Computed values

When the initial uptake of MoCl5 after the inhibitor butanal (100 Pa; a layer with a one-molecule gap in each cell wherever it stays) on bare Mo(110) compared with AlN(0001) terminated on its top Al atoms by NH2 (three sites in four) and NH3 (one site in four) (p_precursor = 10 Pa) is calculated with transition-state theory on optB88-vdW//r2SCAN+rVV10 (no better than guessing on published processes) (remark: r2SCAN+rVV10 missed its lab check on sticking probabilities; first steps on ideal surfaces, not a film's selectivity; the limits are for a further step that takes 1 s or no time; this approach missed its lab check on selectivity; uptake on AlN is rough; uptake on Mo(110) is rough), the lower limit of log10 of the uptake rate on Mo(110) over that on AlN (250 °C) is 0.0, the lower limit of log10 of the uptake rate on Mo(110) over that on AlN (400 °C) is -0.7, the lower limit of log10 of the uptake rate on Mo(110) over that on AlN (550 °C) is -1.8, the upper limit of log10 of the uptake rate on Mo(110) over that on AlN (250 °C) is 2.9, the upper limit of log10 of the uptake rate on Mo(110) over that on AlN (400 °C) is 3.4 and the upper limit of log10 of the uptake rate on Mo(110) over that on AlN (550 °C) is 3.6.